DFT-PBE run on AuKC2N2 (R-3), Sr_K center (site 1 of 2), 1 in 6 (remark: doubtful) finished: total spin magnetic moment of the cell = 0.486 Bohr magnetons, maximum site-projected spin moment = 0.008 Bohr magnetons
DFT-r2SCAN run on SnCuF6 (P-1), Al_Sn center, 1 in 4 finished: total spin magnetic moment of the cell = 5 Bohr magnetons, maximum site-projected spin moment = 0.991 Bohr magnetons
DFT-PBEsol run on MnTiBa2O6 (Fm-3m), neutral V_O center, 30-atom cell (remark: not the ground state; doubtful: the moment doesn't fit the electron count, so bands are partly filled on this k-mesh) finished: total spin magnetic moment of the cell = 9.386 Bohr magnetons, maximum site-projected spin moment = 3.249 Bohr magnetons
PBE+U run on CrLi3O4 (Pmn21), neutral Li_Cr center, 32-atom cell finished: total spin magnetic moment of the cell = 1 Bohr magnetons, maximum site-projected spin moment = 0.390 Bohr magnetons
rev-vdW-DF2 run on AlGa3As4 (P3m1), neutral V_As center (site 4 of 4), 32-atom cell (remark: doubtful) finished: total spin magnetic moment of the cell = 0.001 Bohr magnetons, maximum site-projected spin moment = 0.000 Bohr magnetons
DFT-PBE run on GaAl5N6 (P3m1), C substituting for N (site 5 of 6), 5.56% C finished: total spin magnetic moment of the cell = 1 Bohr magnetons, maximum site-projected spin moment = 0.344 Bohr magnetons
DFT-PBE run on Mn2CrO6, Fe_Cr center in a sheet, 1 in 4 finished: total spin magnetic moment of the cell = 32 Bohr magnetons, maximum site-projected spin moment = 2.800 Bohr magnetons
DFT-PBE run on SnSiO4 (C2221), neutral V_Sn center, 24-atom cell (remark: doubtful: the cell isn't fully relaxed) finished: total spin magnetic moment of the cell = 0.000 Bohr magnetons, maximum site-projected spin moment = 0.597 Bohr magnetons
DFT-PBEsol run on cubic BaF2 (Fm-3m), Cs substituting for Ba, 25% Cs finished: total spin magnetic moment of the cell = 1 Bohr magnetons, maximum site-projected spin moment = 0.119 Bohr magnetons
DFT-PBE run on Al5GaP6 (C222), neutral Al_P center (next to 3 Al and 1 Ga), 24-atom cell (remark: doubtful: the moment doesn't fit the electron count, so bands are partly filled on this k-mesh) finished: total spin magnetic moment of the cell = 0.580 Bohr magnetons, maximum site-projected spin moment = 0.051 Bohr magnetons
RPBE run on 4H-ZnS, P_S center (site 1 of 2), 1 in 16 (remark: doubtful: the moment doesn't fit the electron count, so bands are partly filled on this k-mesh) finished: total spin magnetic moment of the cell = 0.555 Bohr magnetons, maximum site-projected spin moment = 0.232 Bohr magnetons
DFT-PBEsol run on TiMgO3 (C2/m), neutral V_O center (3-fold site), 30-atom cell finished: total spin magnetic moment of the cell = 2 Bohr magnetons, maximum site-projected spin moment = 0.344 Bohr magnetons
DFT-r2SCAN run on FeBiO2S (P4mm), neutral Bi_Fe center, 30-atom cell finished: total spin magnetic moment of the cell = 5 Bohr magnetons, maximum site-projected spin moment = 3.640 Bohr magnetons
DFT-PBE run on MnS (I-4m2), neutral S_i center, 32-atom cell finished: total spin magnetic moment of the cell = 0.000 Bohr magnetons, maximum site-projected spin moment = 3.919 Bohr magnetons
DFT-PBE run on Na2HCl (R-3m), Se_Cl center, under -0.8% of biaxial strain in the (0001) plane ({111} on the underlying cubic axes), 1 in 7 finished: total spin magnetic moment of the cell = 1 Bohr magnetons, maximum site-projected spin moment = 0.855 Bohr magnetons
PBE0 run on Sc2YN3 (Cmcm), C_N center (next to 4 Sc and 2 Y), 8.33% C (remark: doubtful) finished: total spin magnetic moment of the cell = 0.000 Bohr magnetons, maximum site-projected spin moment = 0.000 Bohr magnetons
revPBE run on Al4InP3As2 (Cm), neutral V_P center (next to 3 Al and 1 In), 30-atom cell (remark: doubtful) finished: total spin magnetic moment of the cell = 0.333 Bohr magnetons, maximum site-projected spin moment = 0.028 Bohr magnetons
DFT (LDA) run on SnSSe (Cm), Sb_Se center (site 1 of 3), 1 in 9 (remark: doubtful) finished: total spin magnetic moment of the cell = 0.001 Bohr magnetons, maximum site-projected spin moment = 0.000 Bohr magnetons
PBE+D4 run on Al2GaInN4 (P2221), neutral V_Al center (site 2 of 2), 32-atom cell finished: total spin magnetic moment of the cell = 3 Bohr magnetons, maximum site-projected spin moment = 0.758 Bohr magnetons
PBE+D3(BJ) run on CdCl2-type NiCl2, Se_Cl center, under -4.5% of biaxial strain in the (0001) plane, 7.14% Se finished: total spin magnetic moment of the cell = 13 Bohr magnetons, maximum site-projected spin moment = 1.412 Bohr magnetons
vdW-DF-cx run on WSeTe, Sb substituting for W in a sheet, 1 in 12 (remark: doubtful) finished: total spin magnetic moment of the cell = 0.999 Bohr magnetons
optB88-vdW run on HfNBr (Pmmn), neutral Br vacancy, 24-atom cell finished: total spin magnetic moment of the cell = 1 Bohr magnetons, maximum site-projected spin moment = 0.339 Bohr magnetons
DFT-r2SCAN run on SbPbBiO6 (P312), neutral Sb_i center, 27-atom cell (remark: doubtful) finished: total spin magnetic moment of the cell = 1.001 Bohr magnetons
PBE+D3(BJ) run on GaInTe2 (P-6m2), P_Te center (next to 3 Ga), 1 in 16 (remark: doubtful: the moment doesn't fit the electron count, so bands are partly filled on this k-mesh) finished: total spin magnetic moment of the cell = 0.544 Bohr magnetons, maximum site-projected spin moment = 0.032 Bohr magnetons